[GGA-PBEsol] hexagonal Zr3CN2 in #187, F at the N position (FN) (site 1 of 2), sublattice concentration 1/12 (remark: doubtful: the average over energy may be far from the value at the Fermi level itself, and can even change the other way): electronic DOS in a window of about ±0.4 eV centered on the Fermi energy = 0.272 states/eV per atom
[GGA-PBEsol] tetragonal Sn3AuPt4La2 in #115, neutral missing Sn atom (VSn) (8-fold site), periodic cell with 30 atoms: electronic DOS in a window of about ±0.4 eV centered on the Fermi energy = 0.564 states/eV per atom
[GGA-PBEsol] monoclinic SnSi5C4Ge2 in #6, neutral missing Si atom (VSi) (site 3 of 5), periodic cell with 24 atoms: electronic DOS in a window of about ±0.4 eV centered on the Fermi energy = 0.124 states/eV per atom
[r²SCAN+SOC] Ta3W3Mo2 in Amm2, neutral Mo-on-Ta antisite (next to 2 Mo, 2 Ta and 4 W), 32-atom cell: electronic DOS in a window of about ±0.4 eV centered on the Fermi energy = 0.512 states/eV per atom
[r²SCAN+SOC] triclinic CuAgBa2 in #2, neutral missing Ba atom (VBa) (7-fold site), periodic cell with 32 atoms: electronic DOS in a window of about ±0.4 eV centered on the Fermi energy = 0.708 states/eV per atom
[GGA-PBEsol] tetragonal Ga3Mn2 in #83, Pb at the Ga position (PbGa) (next to 8 Ga and 4 Mn), sublattice concentration 1/18: electronic DOS in a window of about ±0.4 eV centered on the Fermi energy = 0.567 states/eV per atom, spin polarization around the Fermi energy = -15.36 %, total spin moment m_s of the cell = 29.95 Bohr magnetons, highest spin magnetic moment among all atomic sites = 2.736 Bohr magnetons
[rev-vdW-DF2] Ba2Au4GaGe3 in P-4m2: electronic DOS in a window of about ±0.4 eV centered on the Fermi energy = 0.469 states/eV per atom
[HSE] C15 YbFe2 in Fd-3m, neutral H interstitial, 24-atom cell: electronic DOS in a window of about ±0.4 eV centered on the Fermi energy = 0.625 states/eV per atom, spin polarization around the Fermi energy = -72.78 %, total spin moment m_s of the cell = 38.21 Bohr magnetons, highest spin magnetic moment among all atomic sites = 2.813 Bohr magnetons
[HSEsol] ScPtPdIn in F-43m: electronic DOS in a window of about ±0.4 eV centered on the Fermi energy = 0.374 states/eV per atom
[GGA-PBEsol] monoclinic Sn2Pd3Au2 in #12: electronic DOS in a window of about ±0.4 eV centered on the Fermi energy = 0.352 states/eV per atom
[optB86b-vdW] tetragonal Sn3AuPd4Ba2 in #115: electronic DOS in a window of about ±0.4 eV centered on the Fermi energy = 0.542 states/eV per atom
[r²SCAN+D3(BJ)+SOC] tetragonal ZnLa4Mg3 in #123: electronic DOS in a window of about ±0.4 eV centered on the Fermi energy = 0.959 states/eV per atom
[v2-sregTM] orthorhombic Co10ZrLa in #47: electronic DOS in a window of about ±0.4 eV centered on the Fermi energy = 1.106 states/eV per atom, spin polarization around the Fermi energy = -66.33 %, highest spin magnetic moment among all atomic sites = 1.562 Bohr magnetons
[r²SCAN+SOC] tetragonal Al4Mo11Nb in #121, neutral missing Mo atom (VMo) (site 1 of 3), periodic cell with 32 atoms: electronic DOS in a window of about ±0.4 eV centered on the Fermi energy = 0.540 states/eV per atom
[WC] Zr2Ti3NbN6 in Pm, neutral Ti vacancy (site 3 of 3), 24-atom cell: electronic DOS in a window of about ±0.4 eV centered on the Fermi energy = 0.352 states/eV per atom
[GGA-PBEsol] tetragonal W5V3 in #123: electronic DOS in a window of about ±0.4 eV centered on the Fermi energy = 0.587 states/eV per atom
[HSE] triclinic SnSbTe3 in #2, neutral Te-on-Sn antisite (TeSn), periodic cell with 30 atoms: electronic DOS in a window of about ±0.4 eV centered on the Fermi energy = 0.324 states/eV per atom
[DFT-LDA] tetragonal FeRuCaSi2 in #119 (remark: doubtful: the cells may be in different spin or electronic states, so their differences needn't come from the stated change): electronic DOS in a window of about ±0.4 eV centered on the Fermi energy = 0.758 states/eV per atom
[HSE06+D3(BJ)] monoclinic HfSeTe in #8, neutral Hf-on-Te antisite (HfTe) (site 3 of 3), periodic cell with 27 atoms: electronic DOS in a window of about ±0.4 eV centered on the Fermi energy = 0.356 states/eV per atom
[r²SCAN] hexagonal Hf3N in #182: electronic DOS in a window of about ±0.4 eV centered on the Fermi energy = 0.437 states/eV per atom, G_H = 87.62 GPa, Hill-averaged Young's modulus = 223.9 GPa, elastic tensor component C11 = 279.3 GPa, elastic tensor component C12 = 120.7 GPa, elastic tensor component C13 = 98.07 GPa
[N12] triclinic GaMnCuSe3 in #1: electronic DOS in a window of about ±0.4 eV centered on the Fermi energy = 0.263 states/eV per atom, spin polarization around the Fermi energy = -60.81 %, highest spin magnetic moment among all atomic sites = 4.095 Bohr magnetons
[GGA-PBEsol] orthorhombic AlGa2Ca in #62: electronic DOS in a window of about ±0.4 eV centered on the Fermi energy = 0.304 states/eV per atom, G_H = 36.69 GPa, Hill-averaged Young's modulus = 90.74 GPa, Poisson's ratio (Voigt–Reuss–Hill average) = 0.237, speed of sound (longitudinal, polycrystalline) = 5.063 km/s, S-wave velocity of the polycrystalline material = 2.974 km/s
[HSE12+SOC] γ-AlTi in #123, Rh at the Ti position (RhTi), x_Rh = 25%: electronic DOS in a window of about ±0.4 eV centered on the Fermi energy = 0.437 states/eV per atom
[r²SCAN] tetragonal Pt2Si, Sb at the Pt position (SbPt), x_Sb = 25%: electronic DOS in a window of about ±0.4 eV centered on the Fermi energy = 0.391 states/eV per atom